(101)-oriented α-cristobalite SiO2 with a single-silanol surface concentration of 4.9 × 10¹⁴ cm⁻², O atom (in C8H21HfN2O2; bonded to H and C; accepting 2 H bonds from O, donating an H bond to O) of the adsorbed product of the step O-Hf(NEtMe)3* + glycol → O-Hf(NEtMe)2(OCH2CH2OH)* + HNEtMe (earlier: Hf(NEtMe)4 binds at O-H and loses NEtMe as HNEtMe), adsorbate coverage of 0.61 per nm²
functional: r2SCAN ΔSCF on r2SCAN+rVV10 geometries
remark: its lab check passed, but had no case like this; the product may have lower forms
binding energy Eb of the oxygen 1s level with respect to the vacuum level of the surface without adsorbates (calibrated to one measured line): 539.10 eV
O 1s chemical shift referenced to the substrate's own O 1s line: 1.13 eV
initial-state contribution to the O 1s core-level shift relative to the substrate peak: 1.00 eV
O 1s core-level shift from the substrate line (final-state part only): 0.13 eV